DFT results

* CoSi₂ deposition on silicon-terminated CoSi₂(111) by thermal ALD with alternating pulses of Co[MeC(NMe)2]2 (first) and Si₂H₆, doses: 10 Pa for 2 s then 100 Pa for 10 s, with 5 s purges, Me-amd: N,N'-dimethylacetamidinate: a mean-field microkinetic model on r²SCAN+rVV10//rev-vdW-DF2 (worse than guessing on published processes) (remark: this model missed its lab check; growth from the precursor alone may be false; the precursor already loosens a ligand as it lands; the model has no sink for the precursor's carbon, so any that stays limits growth; the precursor may be bound too weakly, as this method favours another spin; unlimited, CVD-like growth from an endless supply of gas, with solid C favoured; the amount may depend on the film's assumed reach) net Co gain per ALD cycle at a substrate temperature of 300 °C 120 atoms/nm², net Si gain per ALD cycle at a substrate temperature of 300 °C 240 atoms/nm²
* three-pulse thermal ALD process for CoSi with Co(CH₂CHCH₂)(CO)₃ first, SiCl₄ second and H₂ third on Co- and Si-co-terminated CoSi(100), doses: 10 Pa for 2 s then 100 Pa for 10 s then 100 Pa for 10 s, with 5 s purges: a mean-field microkinetic model on RPBE//rev-vdW-DF2 (worse than guessing on published processes) (remark: this model missed its lab check; growth from the precursor alone may be false; the model has no sink for the precursor's carbon, so any that stays limits growth; unlimited, CVD-like growth from an endless supply of gas, off the film's composition; not yet steady) net Co gain per ALD cycle at a substrate temperature of 300 °C 0.32 atoms/nm², net Si gain per ALD cycle at a substrate temperature of 300 °C 0.00 atoms/nm²